First-principles data

1. Ru(0001) slab, initially bare, with Br surface coverage of 11.9 atoms per square nanometre, 0.76 nm² cell: rev-vdW-DF2//r2SCAN+rVV10 (remark: a rebuilt layer, which a real surface needn't reach; r2SCAN+rVV10 missed its lab check on level shifts) E_vac − E_F 6.04 eV, Φ(modified) − Φ(unmodified) 0.81 eV
2. one Pd atom on free-standing graphene with a six-atom hole (one ring) whose 6 rim atoms each carry one F, where it lands, in a periodic sheet of 72 atoms: r2SCAN+rVV10 vacuum level on the atom's side minus Fermi level 3.94 eV
3. molybdenum (Mo) (Im3̄m, no. 229), freestanding 0.67-nm-thick (110)-oriented thin film, 3 atomic layers, with 7.1 Cl atoms/nm² adsorbed in an ordered layer on the top face: PBEsol on rescaled r2SCAN geometries (remark: this method missed its lab check on elements' work functions) mean work function φ (upper and lower surfaces) 4.62 eV
4. CHC on Ir(111), 1.03 nm² cell: rev-vdW-DF2 (remark: the surface itself rearranges) WF at 4.8 per nm² 4.45 eV, average QTAIM (Bader) charge per adsorbate at 4.8 nm⁻² -0.47 e, WF at 5.8 per nm² 4.25 eV, average QTAIM (Bader) charge per adsorbate at 5.8 nm⁻² -0.47 e, WF at 6.8 per nm² 4.31 eV, average QTAIM (Bader) charge per adsorbate at 6.8 nm⁻² -0.43 e